compound  space group  system  method  result
Pb2Hf2ZrO8  C2/m  at 20 GPa  MGGAC  median ħω of optical transitions 8.088 eV
HfSn₃S₆Se₂  P3m1  -  r2SCAN+rVV10  median ħω of optical transitions 5.356 eV
potassium cyanide  Cc  at 0.5 GPa  r²SCAN  median ħω of optical transitions 10.56 eV
lead mercury sulfide PbHg₂S₃  Cc  on the lattice of CdHg2S3  r²SCAN  median ħω of optical transitions 4.417 eV
ordered Cd₀.₅Mg₀.₅Se₀.₇₅Te₀.₂₅  P3m1  -  GGA-PBEsol  median ħω of optical transitions 4.951 eV
YLuC₃N₆  R3  -  GGA-PBEsol  median ħω of optical transitions 6.441 eV; harmonic average of the effective mass of holes over crystal directions 0.988 m₀
ZrS₂O₆  P3̄m1  -  r2SCAN+D3(BJ)  median ħω of optical transitions 8.363 eV
ordered Cd₀.₇₅Zn₀.₂₅Se₀.₂₅Te₀.₇₅  P3m1  -  mBJ  median ħω of optical transitions 5.114 eV